When a neutral C atom on Si's site in clean Si(001)-2×1, strained by −1.5% in its plane (A<sub>cell</sub> = 2.29 nm²) is calculated with r²SCAN+rVV10 (remark: this method missed its lab check), the segregation energy from the ninth atomic layer to the top atomic layer (negative if favourable) is -0.69 eV, the segregation energy from the ninth atomic layer to the second atomic layer (negative if favourable) is -0.20 eV, the segregation energy from the ninth atomic layer to the third atomic layer (between the dimer rows) (negative if favourable) is 0.38 eV, the segregation energy from the ninth atomic layer to the third atomic layer (under a dimer row) (negative if favourable) is -0.70 eV, the segregation energy from the ninth atomic layer to the fourth atomic layer (between the dimer rows) (negative if favourable) is 0.29 eV and the segregation energy from the ninth atomic layer to the fourth atomic layer (under a dimer row) (negative if favourable) is -0.64 eV.